Computed values

Crystal & System & Method & Remark & ⁶⁷Zn quadrupolar coupling constant C_Q [MHz] & EFG asymmetry parameter η \\
\hline
InGaZnO4 in a low-density amorphous state at 5.24 g/cm³ & Zn atom (bonded to 3 O; to 4 O without the defect; 3.09 Å from the defect) at an O vacancy (charge +2; the missing O was bonded to 1 In, 1 Ga and 1 Zn; nearest metals In at 1.8 Å, Zn at 2.1 Å, Ga at 2.5 Å, Zn at 2.8 Å and Zn at 3.1 Å) & DFT-r2SCAN & such values missed their lab check; a learned potential made the glass; includes a lasting rearrangement of the glass & 47.6 & 0.23 \\